* cubic Laves phase Au2Pb, -1.5% (001) biaxial strain, out-of-plane dimension fixed: DFT-r2SCAN E_strained − E_unstrained 6.923 meV per atom, average in-plane stress (tensile positive) -3.518 GPa
* Cd3Hg2S5 (Imm2), +0.75% biaxial strain in the (001) plane: Stillinger-Weber (force field) E_strained − E_unstrained 0.949 meV per atom, average in-plane stress (tensile positive) 0.791 GPa